Simulation summary

compound	system	method	remark	result
diamond cubic Si	nearest-neighbor Te_{Si}–Ge_{Si} pair, charge 0, atom: Ge with 3 Si at 2.36 to 2.37 Å and 1 Te at 2.76 Å, part of the defect	PBEsol ΔSCF on r²SCAN geometries	such values missed their lab check; one k-point can split like atoms by about 0.3 eV; less sure, as charge may have moved towards the hole	Ge 2p core-level shift with respect to Ge_Si in the 0 charge state 0.04 eV
TiN(001)/a-HfO2/a-SiO2/TiN(001) with 1.7 nm⁻² of excess O	O atom (bonded to 2 Si at 1.61 to 1.65 Å with an angle of 144°; 2.7 Å from the defect's centre; 4.7 Å into the amorphous SiO2 from the electrode's outer plane) at N on O's site (2.1 Å into the amorphous SiO2 from the electrode's outer plane) in a stack	PBEsol ΔSCF on r²SCAN geometries	atoms' shifts narrowly missed their lab check; one small model of the interface; the stack has a lower, rebuilt form	EB(O 1s, with defect) − EB(O 1s, same atom without defect) -0.36 eV; O 1s core-level shift in the initial-state approximation, with respect to the same atom in the absence of the defect -0.22 eV; screening part of the defect-induced O 1s core-level shift (same atom, with vs. without the defect) -0.14 eV
an O vacancy near the interface of HfO2 on Si(001)	1.1 Å into the amorphous HfO2 from interface 1, the upper (001) face of Si against HfO2, total charge +2, reaction: H in the O vacancy + H on a nearby anion → the vacancy + H2	HSE06 + transition-state theory with a kT/h prefactor	one path at one site in one model; not checked against measurements	log10(k_forward [s⁻¹]), ZPE included, at 125 °C -22.1; log10(k_forward [s⁻¹]), ZPE included, at 400 °C -7.5
orthorhombic (Pca2_1) HfO2(001) ferroelectric capacitor with Ti-terminated TiN(111) electrodes at zero bias	8 cation planes thick, rock-salt TiN strained to fit the film, abrupt single-domain model, polarization counted from cubic fluorite, with 1/2 O removed for each outermost cation at its top interface, polarized away from the top interface, planes counted from the interface that the polarization points away from	r²SCAN+rVV10	not checked against measurements	layer-resolved density of states at EF for cation layer 7 0.019 per eV per cation; layer-resolved density of states at EF for cation layer 8 0.31 per eV per cation